Simulation summary

Within DFT-r2SCAN, Cl bound to the C vacancy in Mo₂C (Pbcn) (Cl adjacent to 6 Mo) is found to have a ħω_min of the three Cl normal modes (frozen host) of 35 meV, a ħω_2 of Cl in the frozen host (ω1 ≤ ω2 ≤ ω3) of 45 meV and a vibrational quantum hν of Cl in a rigid host (stiffest of three modes) of 47 meV. Interstitial chlorine diffusion in MoP (P-6m2) (kick-out path (Cl onto the P site, P ejected), highest saddle in the [001] direction, Cl bonded to 4 Mo and 2 P, with off-lattice host P) was studied in DFT-r2SCAN, where its ħω_min of the three Cl normal modes (frozen host) equals 35 meV, its ħω_2 of Cl in the frozen host (ω1 ≤ ω2 ≤ ω3) equals 39 meV and its vibrational quantum hν of Cl in a rigid host (stiffest of three modes) equals 50 meV.